Calculated properties

- Na3AuTe2 (space group I4_132): r²SCAN (remark: doubtful) hole conductivity effective mass (directional harmonic mean) 2.107 m₀
- KAuCdTe$_{2}$ (space group No. 13): PET-MAD-S 1.6 (machine-learned potential) average volume per atom 35 Å3/atom
- VNiCoGa (space group F-43m), on the lattice of VIrCoGa: r²SCAN computed band gap 0.0 eV
- Ta$_{5}$Fe$_{4}$Cu (space group No. 123), on the lattice of Hf5Fe4Cu: HSE near-Fermi-level density of states (DOS, window half-width ≈ 0.2 eV) 0.544 states/eV per atom, electron spin polarization in an energy window around E$_{F}$ 13.61 %, maximum spin magnetic moment on a single atom 2.711 μB
- hexagonal boron nitride, -3% biaxial strain in the (0001) plane: r²SCAN+rVV10 electron band mass 0.54 m₀
- RePd$_{6}$Au$_{2}$ (space group No. 12), +0.5% biaxial strain in the (010) plane: r²SCAN near-Fermi-level density of states (DOS, window half-width ≈ 0.2 eV) 1.098 states/eV per atom, energy relative to the unstrained structure 0.456 meV atom⁻¹, mean in-plane normal stress in the tension-positive convention 0.871 GPa
- SrCaPb$_{2}$Te$_{4}$ (space group No. 74), Imma order with 46% unlike pairs: GGA-PBEsol energy relative to the P2/m ordering 0.111 meV atom⁻¹
- Mn3Co5Pd2 (space group P3m1): r²SCAN average volume per atom 13 Å3/atom